First-principles data

We ran DFT (r2SCAN) on Y₄AuZn (P4/mmm) and found that its length of lattice vector a is 3.571 Å, its c-axis length is 12.65 Å, its calculated density is 6.362 g/cm3 and its avg. NN distance rNN is 3.071 Å.

We ran DFT (r2SCAN) on WAlO₄ (Cmmm) (biaxial ε∥ = +3.6%, (010) plane) and found that its length of lattice vector a is 6.561 Å, its b is 6.504 Å, its c-axis length is 2.929 Å, its calculated density is 7.303 g/cm3, its avg. NN distance rNN is 1.903 Å and its shortest Al nearest-neighbour distance is 1.865 Å. Measurements on unstrained WAlO4 (C2/m) find a density of 7.69 g/cm³ (single crystal).

We ran DFT (r2SCAN) on YScAl4 (F-43m) and found that its length of lattice vector a is 7.712 Å, its calculated density is 3.501 g/cm3 and its avg. NN distance rNN is 2.880 Å.

We ran DFT-PBEsol on WC-type niobium mononitride and found that its length of lattice vector a is 2.935 Å, its c-axis length is 2.857 Å, its calculated density is 8.331 g/cm3, its avg. NN distance rNN is 2.216 Å, its shortest Nb nearest-neighbour distance is 2.216 Å and its maximum distance from Nb to its first-shell neighbors is 2.216 Å. When NbN (P-6m2) is measured, a = 2.95, c = 2.772 Å (WC type, N-deficient, NbN0.80-NbN0.90). When NbN (hexagonal) is measured, the density is 8.43 g/cm³.